Computed values

With PBEsol, we obtain for the neutral indium vacancy (next to 6 In, 4 Ti and 2 Zr) in tetragonal ZrTi2In5 (I4/mmm) (32-atom supercell, referenced to the pure elements) a defect formation energy of 1.87 eV.
Calculations on tetragonal Au4Cu (I4/m) with TM yield a calculated band gap Eg of 0.00 eV.
Calculations on sulfur at the oxygen position (site 1 of 2) in orthorhombic Li2H4O2BrI (Pmm2) (1-in-8 replacement) with HSE06 yield a calculated largest eigenvalue gap in the neighborhood of the Fermi level of 4.957 eV and a calculated HOMO-LUMO gap of 4.957 eV.
Calculations on S substituting for Te in Fr2CdTe2 (Ibam) (1 in 12) with HSE06 yield a calculated largest eigenvalue gap in the neighborhood of the Fermi level of 2.365 eV and a calculated HOMO-LUMO gap of 2.365 eV.
With r2SCAN, we obtain for the (010) surface plane of orthorhombic ordered WGe0.5Si1.5 (Immm) (7.9 Å thick film) an average distance from each atom to its closest neighbor of 2.539 Å, a separation of the film's two opposite outermost atomic planes of 7.084 Å and a smallest interatomic separation of 2.444 Å.
With LDA, we obtain for the neutral nitrogen vacancy in monoclinic GaAl4NAs4 (Cm) (50 atoms/cell) (remark: doubtful: the moment doesn't fit the electron count, so bands are partly filled on this k-mesh) a net spin magnetisation per cell of 0.803 Bohr magnetons and a maximum site-projected spin moment of 0.041 Bohr magnetons.
Calculations on fluorine at the oxygen position (site 1 of 3) in orthorhombic MgO (Ibam) (1-in-24 replacement) with LDA (remark: doubtful: it includes the strain energy of another functional's geometry) yield an energy of substitution of 1.30 eV.
With HISS, we obtain for the (001) surface plane of orthorhombic Cs2IrOCl5 (Cmcm) (8.6 Å thick film) a magnetization M of 0.22 μ_B/atom.